DFT results

DFT-PBEsol predicts that AuCd2AlS4 (No. 121) has a CBM effective mass of 0.12 mₑ. DFT-r2SCAN gives CsKFeGeTe4 (No. 23) (remark: doubtful) a CBM effective mass of 0.51 mₑ. DFT-PBEsol gives ordered Hg0.2Mg0.8S0.2Se0.8 (No. 160) a CBM effective mass of 0.12 mₑ. DFT-r2SCAN predicts that Al3P2As (No. 119) (remark: doubtful) has a CBM effective mass of 0.33 mₑ. DFT-r2SCAN gives CaAg2Te2 (No. 164) a CBM effective mass of 0.15 mₑ. r²SCAN+SOC gives Rb4PdPtH4 (No. 65) a CBM effective mass of 0.39 mₑ. r²SCAN+D3(BJ) gives CuNCO (No. 63) a CBM effective mass of 0.56 mₑ. DFT-r2SCAN gives ordered LiIn0.5Ga0.5Te2 (No. 82) a CBM effective mass of 0.27 mₑ. AM05 predicts that ordered Mg0.25Zn0.75Se (No. 115) has a CBM effective mass of 0.12 mₑ. DFT-r2SCAN gives Cs2PdTe2 (No. 71) a CBM effective mass of 0.65 mₑ. DFT-PBEsol gives CdHfN2 (No. 166) a CBM effective mass of 0.39 mₑ. DFT-PBEsol predicts that ordered BeZnTe1.5Se0.5 (No. 6) has a CBM effective mass of 0.34 mₑ. r²SCAN+D3(BJ)-ATM predicts that K3LuBi2O8 (P-3m1) has a CBM effective mass of 0.42 mₑ. DFT-r2SCAN gives ordered In0.25Ga0.25Al0.5Sb (No. 115) (remark: doubtful: two programs disagree under PBEsol) a CBM effective mass of 0.13 mₑ. HISS+SOC predicts that InGa2B2As5 (No. 160) has a CBM effective mass of 0.13 mₑ. rev-vdW-DF2 predicts that Al3As3Si3Se2S (P31m) (remark: doubtful) has a CBM effective mass of 0.44 mₑ. r²SCAN+D4 predicts that In2AlGaSe4 (P1) (remark: doubtful) has a CBM effective mass of 0.28 mₑ. HISS predicts that AlB2P2Sb (No. 156) has a CBM effective mass of 0.33 mₑ. r²SCAN+SOC predicts that ordered Ga0.2Al0.8P0.2Sb0.8 (No. 160) has a CBM effective mass of 0.14 mₑ. LMBJ gives ordered Hg0.5Zn0.5S0.5Se0.5 (No. 186) a CBM effective mass of 0.16 mₑ. optB88-vdW+U gives Co4Sb3AsS4 (No. 1) a CBM effective mass of 1.91 mₑ. mTASK predicts that SrMgSF2 (No. 99) has a CBM effective mass of 0.51 mₑ. mTASK predicts that Tl6AsPO8 (P3) has a CBM effective mass of 0.75 mₑ. DFT-PBEsol predicts that KC2N2Br (C2/m) (remark: doubtful) has a CBM effective mass of 1.19 mₑ.